{"compound": "gaseous aluminium triiodide (AlI3)", "system": "Al atom (bonded to 3 I), gas phase, single molecule", "method": "r²SCAN ΔSCF on r²SCAN+rVV10 geometries", "remark": "its lab check passed, but lacked some of these elements; its calibration, in a metal, may not carry over", "Al 2p3/2 binding energy (referenced to the vacuum level, calibrated to one measured line) [eV]": 81.67}
{"compound": "clean NiAl(110)", "system": "surface Al atom (bonded to 6 Ni and 3 Al, and to O of the adsorbate; level with the adsorbate-free surface's top heavy atom; one of 2 alike) beside reacted acetic acid (split into C2H3O (on Al and Ni) and OH (on Al and Ni)), 1.08 nm⁻² coverage", "method": "RPBE ΔSCF on r²SCAN+rVV10 geometries", "remark": "its lab check passed, but had no case like this; its calibration, in a metal, may not carry over; other products may be lower", "Al 2p3/2 core-level binding energy (CLBE, Fermi-level reference, aligned to one measured peak) [eV]": 72.88}
{"compound": "clean TiN(100)", "system": "Al atom (bonded to 3 Cl, and to N of the surface) of intact adsorbed AlCl3, 0.86 nm⁻² coverage", "method": "RPBE ΔSCF on r²SCAN+rVV10 geometries", "remark": "its lab check passed, but had no case like this; its calibration, in a metal, may not carry over", "Al 2p3/2 core-level binding energy (CLBE, Fermi-level reference, aligned to one measured peak) [eV]": 75.23}
{"compound": "clean RuAl(110)", "system": "surface Al atom (bonded to 6 Ru and 3 Al, and to 2 C and Cr of the adsorbate; 0.1 Å below the adsorbate-free surface's top heavy atom) beside reacted Cr(CO)6 (split into C5CrO5 (on Al and Ru) and CO (on Al and Ru)), 1.00 nm⁻² coverage", "method": "PBEsol ΔSCF on r²SCAN+rVV10 geometries", "remark": "its lab check passed, but had no case like this; its calibration, in a metal, may not carry over; other products may be lower", "Al 2p3/2 core-level binding energy (CLBE, Fermi-level reference, aligned to one measured peak) [eV]": 72.31}
{"compound": "(101) surface of α-cristobalite SiO2 with a single-silanol density of 4.9 nm⁻²", "system": "Al atom (in C4H10AlO4; bonded to O and C, and to 2 O of the surface) of the adsorbed product of the step O-AlMe(OiPr)* + O3 → O-AlMe(OCMe2-OOOH)* (earlier: AlMe2(OiPr) monomer binds at O-H and loses Me as CH4), 0.61 nm⁻² coverage", "method": "PBEsol ΔSCF on r²SCAN+rVV10 geometries", "remark": "its lab check passed, but had no case like this; its calibration, in a metal, may not carry over; the product may have lower forms", "Al 2p3/2 binding energy (referenced to the vacuum level of the adsorbate-free surface, calibrated to one measured line) [eV]": 79.40}
{"compound": "bare Al(111)", "system": "surface Al atom (bonded to 9 Al, and to N of the adsorbate; 0.3 Å above the adsorbate-free surface's top heavy atom) beside intact adsorbed aniline, coverage 0.91 per nm²", "method": "PBEsol ΔSCF on r²SCAN+rVV10 geometries", "remark": "its lab check passed, but had no case like this", "Al 2p3/2 core-level binding energy (CLBE, Fermi-level reference, aligned to one measured peak) [eV]": 73.08, "Al 2p3/2 BE shift from the substrate signal [eV]": 0.43}
{"compound": "bare amorphous Al2O3 substrate", "system": "surface Al atom (bonded to 5 O; 2.4 Å below the adsorbate-free surface's top heavy atom) beside reacted AlMe2Cl (split into C2H6Al (on Al and O) and Cl (on Al)), 0.90 nm⁻² coverage", "method": "HSE06 ΔSCF on r²SCAN+rVV10 geometries", "remark": "its lab check passed, but had no case like this; one small patch, and a learned potential made the glass; its calibration, in a metal, may not carry over; other products may be lower", "Al 2p3/2 binding energy (referenced to the vacuum level of the adsorbate-free surface, calibrated to one measured line) [eV]": 80.00}
{"compound": "gaseous triisopropylaluminium (Al(iPr)3)", "system": "Al atom (bonded to 3 C), isolated molecule", "method": "RPBE ΔSCF on r²SCAN+rVV10 geometries", "remark": "its lab check passed, but lacked some of these elements; its calibration, in a metal, may not carry over", "Al 2p3/2 binding energy (referenced to the vacuum level, calibrated to one measured line) [eV]": 78.63}
{"compound": "clean C54-TiSi2(001)", "system": "Al atom (bonded to 3 Cl, and to 2 Si and 2 Ti of the surface) of intact adsorbed AlCl3, 0.64 nm⁻² coverage", "method": "PBEsol ΔSCF on r²SCAN+rVV10 geometries", "remark": "its lab check passed, but had no case like this; the thin slab distorts; the surface is metastable, as it has a lower form; its calibration, in a metal, may not carry over; at best metastable, as a reacted form is lower; a bond of the surface opens", "Al 2p3/2 core-level binding energy (CLBE, Fermi-level reference, aligned to one measured peak) [eV]": 74.23}
{"compound": "Ru(0001), with a full layer of H in fcc hollows", "system": "Al atom (bonded to 3 Cl, and to Ru of the surface) of intact adsorbed AlCl3, coverage 0.99 per nm²", "method": "PBEsol ΔSCF on r²SCAN+rVV10 geometries", "remark": "its lab check passed, but had no case like this; its calibration, in a metal, may not carry over", "Al 2p3/2 core-level binding energy (CLBE, Fermi-level reference, aligned to one measured peak) [eV]": 73.50}
{"compound": "hydroxylated m-HfO2(-111) slab with 2.3 singly coordinated and 2.3 bridge-bonded OH groups per nm² of surface", "system": "Al atom (bonded to 2 C and Cl, and to O of the surface) of intact adsorbed AlMe2Cl, 0.76 nm⁻² coverage", "method": "PBEsol ΔSCF on r²SCAN+rVV10 geometries", "remark": "its lab check passed, but had no case like this; its calibration, in a metal, may not carry over", "Al 2p3/2 binding energy (referenced to the vacuum level of the adsorbate-free surface, calibrated to one measured line) [eV]": 77.99}
{"compound": "clean AlN(10-10)", "system": "surface Al atom (bonded to 3 N, and to C of the adsorbate; 0.1 Å below the adsorbate-free surface's top heavy atom) beside the adsorbed product of the step SiMe3(NMe2) → SiMe3* + NMe2*, 1.08 nm⁻² coverage", "method": "r²SCAN ΔSCF on r²SCAN+rVV10 geometries", "remark": "its lab check passed, but had no case like this; its calibration, in a metal, may not carry over; the product may have lower forms", "Al 2p3/2 binding energy (referenced to the vacuum level of the adsorbate-free surface, calibrated to one measured line) [eV]": 78.20}